The Co_Ti defect in anatase titania [#141] (charge -1, spin 2, about Cs symmetry) was studied in DD-PBE0 on HSE06 geometries, where its net spin on all the Co atoms equals 3.13 electrons, its net spin on all the O atoms equals 0.78 electrons and its net spin on all the Ti atoms equals 0.10 electrons.